DFT results

[PBE] Pb2SnS2Te in #156, S_Sn^× defect, 24-site supercell: average nearest-neighbor outward relaxation at the defect site = 0.098 angstrom, largest atomic shift in the host crystal = 0.216 angstrom
[PBE+D3(BJ)] NbWSe4 (niobium tungsten selenide) in #187, V_Se^× defect (next to 3 Nb), 24-site supercell: average nearest-neighbor outward relaxation at the defect site = 0.156 angstrom, largest atomic shift in the host crystal = 0.286 angstrom